Computed values

Sn$_4$AgSe$_5$ in I4/m by HSE06 hybrid DFT -> density of states within about 0.2 eV of the Fermi energy 0.267 states/eV per atom
Ga$_3$Ni$_9$BC$_2$ in P-3m1 by PET-OMat-S (machine-learned potential) -> E$_f$ -0.1 eV per atom
Zn$_5$Ag$_5$Sr$_2$ in Pmmm, calcium substituting for strontium (Ca$_{\mathrm{Sr}}$) (next to 10 Ag and 8 Zn), 1 in 4 by r2SCAN+D3(BJ)-ATM -> density of states within about 0.4 eV of the Fermi energy 0.416 states/eV per atom
CuUAs$_2$ in P4/nmm, (100) surface plane, 7.8 Å film by DFT-LDA (remark: doubtful: it includes the strain energy of another functional's geometry) -> specific surface energy 1.5 J/m2
Cs$_2$Br$_2$ClF$_3$ in P3m1 by SevenNet-l3i5+D3(BJ) (machine-learned potential) (remark: doubtful: it relaxed to a cell whose proportions differ from the given one's by over 8%) -> average volume per atom 34 Å^3/atom
HfPd3Al2 in P-3m1 by GGA-PBEsol -> density of states within about 0.4 eV of the Fermi energy 0.462 states/eV per atom
Al$_4$In$_3$MgSr$_2$ in P-4m2 by r2SCAN meta-GGA -> density of states within about 0.4 eV of the Fermi energy 0.246 states/eV per atom
In2AlSb3 in Pmmn, (100) surface, 5.0 Å film by r2SCAN meta-GGA (remark: doubtful) -> density of states within about 0.2 eV of the Fermi energy 0.275 states/eV per atom
Ba2ThAg2Se5(010) slab in C2/m, t_film = 6.5 Å by MS1 -> electron affinity χ 3.0 eV
TaHf$_5$C$_6$ in C2/m, (010) surface plane, 4.9 Å film by HSEsol (remark: doubtful: it includes the strain energy of another functional's geometry) -> specific surface energy 4.2 J/m2
InTl$_2$YBr$_6$ in R3, cadmium substituting for indium (Cd$_{\mathrm{In}}$), 1 in 4 by HSE06 hybrid DFT -> total spin moment per cell 1 Bohr magnetons, largest atomic spin magnetic moment 0.360 Bohr magnetons
RbSrCl3 in Pnma, (001) surface, 11.4 Å film by r2SCAN+SOC (remark: doubtful: it includes the strain energy of another functional's geometry) -> specific surface energy 0.3 J/m2